| Compound | Space group | Case | Functional | Remark | Result |
|---|---|---|---|---|---|
| TiPd2In | Fm-3m | - | HSE | - | near-Fermi-level density of states (DOS, window half-width ≈ 0.2 eV) 0.651 states/eV per atom; mean Fermi speed 4.133 10⁵ m/s |
| AgCu$_3$ | - | film with its surfaces parallel to the (110) planes, ≈8-Å-thick layer, film plane {100} in the underlying cubic frame, outermost Ag exchanged for Rh | HSE03 | - | near-Fermi-level density of states (DOS, window half-width ≈ 0.2 eV) 0.303 states/eV per atom |
| Pd$_3$Au$_4$Cu | C2/m, #12 | - | GGA-PBEsol | - | near-Fermi-level density of states (DOS, window half-width ≈ 0.2 eV) 0.425 states/eV per atom; modulus of rigidity (Hill average) 43.02 GPa; Hill Young's modulus E$_H$ 119.8 GPa; VRH Poisson's ratio 0.392; polycrystalline longitudinal elastic wave velocity v$_l$ 3.921 km s⁻¹; shear sound speed (polycrystalline) 1.650 km s⁻¹ |
| (100) Au$_2$Cu$_8$Si surface | C2/m, #12 | 12.7-Å-thick slab | HISS | - | near-Fermi-level density of states (DOS, window half-width ≈ 0.2 eV) 0.238 states/eV per atom |
| AgF3 | Pnma | (100) surface, 8.6 Å film | WC | - | near-Fermi-level density of states (DOS, window half-width ≈ 0.2 eV) 0.373 states/eV per atom |
| Sc$_6$ZnTe$_2$ | P$\bar{6}$2m, #189 | - | GGA-PBEsol | - | near-Fermi-level density of states (DOS, window half-width ≈ 0.2 eV) 1.180 states/eV per atom; modulus of rigidity (Hill average) 48.79 GPa; Hill Young's modulus E$_H$ 120.9 GPa; elastic stiffness coefficient c$_{11}$ 142.2 GPa; elastic stiffness coefficient c$_{12}$ 55.78 GPa; elastic stiffness coefficient c$_{13}$ 46.81 GPa |
| BaIrPtGa2 | P4/nmm | (100) surface, 10.9 Å film | HSE | - | near-Fermi-level density of states (DOS, window half-width ≈ 0.2 eV) 0.364 states/eV per atom |
| (100) LaIrRhSnP surface | P4/nmm, #129 | 6.2-Å-thick slab | r²SCAN | - | near-Fermi-level density of states (DOS, window half-width ≈ 0.2 eV) 0.568 states/eV per atom |
| LaPtGa2Al | Imm2 | (100) surface, 12.8 Å film | r²SCAN+SOC | - | near-Fermi-level density of states (DOS, window half-width ≈ 0.2 eV) 0.532 states/eV per atom |
| (010) MgTi$_4$N$_5$ surface | Immm, #71 | 6.3-Å-thick slab | r²SCAN+rVV10 | - | near-Fermi-level density of states (DOS, window half-width ≈ 0.2 eV) 0.290 states/eV per atom |
| (110) V$_3$Ir surface | Fm$\bar{3}$m, #225 | 10.5-Å-thick slab | GGA-PBEsol | - | near-Fermi-level density of states (DOS, window half-width ≈ 0.2 eV) 0.930 states/eV per atom |
| (100) Ba$_2$Mg$_6$In surface | C2/m, #12 | 10.6-Å-thick slab | GGA-PBEsol | doubtful | near-Fermi-level density of states (DOS, window half-width ≈ 0.2 eV) 0.737 states/eV per atom |
| CaZnIn$_4$ | - | film with its surfaces parallel to the (110) planes, ~13 Å thick, indexed on the ordered crystal's axes, outermost Ca replaced by Mg | GGA-PBEsol | - | near-Fermi-level density of states (DOS, window half-width ≈ 0.2 eV) 0.371 states/eV per atom |
| (11$\bar{2}$0) ScPd$_2$AgGa$_2$ surface | P$\bar{3}$m1, #164 | 8.8-Å-thick slab | GGA-PBEsol | - | near-Fermi-level density of states (DOS, window half-width ≈ 0.2 eV) 0.485 states/eV per atom |
| Ta4Mo3 | R-3m | (0001) surface, 19.6 Å film | optB88-vdW | - | near-Fermi-level density of states (DOS, window half-width ≈ 0.2 eV) 0.757 states/eV per atom |
| (10$\bar{1}$0) Ti$_3$Co$_2$Au$_3$ surface | P$\bar{6}$2m, #189 | 5.9-Å-thick slab | LDA | - | near-Fermi-level density of states (DOS, window half-width ≈ 0.2 eV) 1.205 states/eV per atom |